Compound	Space group	System	Method	Remark	Result
EuBr2	Pa-3	-	r2SCAN+rVV10	the magnetic order is undecided	magnetic moment 2.33 μB/atom
LiSc2Zr3Ni4CuPb2Sn3	I-4m2	-	r2SCAN+rVV10	-	E_f -0.63 eV/atom
inverse spinel Ga2NiO4	Imma	-	r2SCAN	-	site magnetic moment (max.) 1.64 Bohr magnetons; saturation magnetic polarisation J_s 0.00 T; energy advantage of parallel spin alignment over the best alternative arrangement -11 meV per magnetic atom
N2ScY	Pna21	-	r2SCAN	-	E_f -1.91 eV/atom
Al17C18SiZr36	P-6m2	-	r2SCAN	-	volumetric mass density 5.31 g cm⁻³; cohesive energy per atom 6.41 eV/atom; DOS(E_F) 0.30 per eV per atom
CdBe3Se4	Pna21	(010) surface	r2SCAN+rVV10	-	ionization potential 6.28 eV
Hf2N2O(11-3) surface	P1	-	r2SCAN+rVV10	-	γ_surf 1.72 J m-2
MgO4SiSr	Pnma	-	r2SCAN+U, at the ground state's structure	-	estimated E_C − E_5d(Ce³⁺) 0.84 eV
FeLiO2	P63mc	-	HSE06	-	computed bandgap 1.87 eV
Al4Co25	I-43m	-	r2SCAN	-	E_f -0.07 eV/atom
Sc2MoAl3	R-3m	(11-20) surface	r2SCAN	-	γ_surf 1.77 J m-2
As3In3SeZn	R3m	-	r2SCAN+rVV10	-	V/N 26.8 Å³/atom
B2CCo2La(001) surface	I4/mmm	-	r2SCAN+rVV10	-	workfunction 1.91 eV
As8K2Sn2Zn7	P42/nmc	-	r2SCAN+rVV10	-	volumetric mass density 5.19 g cm⁻³; decomposition energy ΔE_d (compound minus competing phases) 37 meV atom⁻¹; cohesive energy per atom 2.69 eV/atom
Al2GaInN8Sn2Zn2	Pc	-	r2SCAN+rVV10	-	E_f -0.58 eV/atom
Cs2MnSe2	Ibam	-	r2SCAN+rVV10	-	volumetric mass density 3.68 g cm⁻³; decomposition energy ΔE_d (compound minus competing phases) 56 meV atom⁻¹; cohesive energy per atom 3.34 eV/atom